First-principles data

formula  symmetry  case  functional  remark  result
4H-silicon carbide  No. 186  pair made of a vanadium-for-Si substitution and a B-for-C substitution, 4H polytype, charge 0, on the C site with 4 Si at 1.89 Å and the Si site with 4 C at 1.88 to 1.89 Å, atom: V with 1 B at 1.94 Å and 3 C at 1.94 Å, part of the defect  DFT (r2SCAN)  -  ground-state q_Bader(V) 1.41 e
Mo3Si  Pm-3n  V on Si's site  DFT (r2SCAN)  -  QTAIM atomic charge q(V) 0.75 e; atomic magnetic moment of vanadium 0 μB; defect relaxation volume 3.0 Å3; minimum V-Mo distance 2.74 Å
rhenium  No. 194  vanadium on a rhenium site at an I2-type (0001) stacking fault  DFT (r2SCAN)  -  Q_Bader(V), site nearest the fault plane 1.07 e; d_NN(V), site closest to fault plane 2.716 Å; net atomic charge of V from Bader analysis, far from the fault 1.09 e; nearest-neighbor distance of V far from the fault 2.732 Å; V_rel (far from the fault) -0.8 Å3
V atom inserted into amorphous Si3N4  -  charge: 0, configurational average over supercells  DFT (r2SCAN)  a learned potential made the glass; the guest binds to a flaw of the glass in some cells  V Bader charge, initial configuration of migration 1.36 e; total magnetisation at the starting point of the migration path 2.5 μB; minimum V–neighbour separation at the beginning of the migration path 2.06 Å; strain energy of the amorphous host at the initial state of the hop 4.19 eV
molybdenum monocarbide  No. 187  vanadium diffusion by exchange with a vacancy, substituting for Mo, as a complex with a vacant Mo site  DFT (r2SCAN)  -  QTAIM (Bader) net atomic charge of V at the saddle point 1.49 e; m_V at the TS 0 μB; V_rel (saddle point) -1.8 Å3; shortest V–C separation in the transition-state geometry 2.15 Å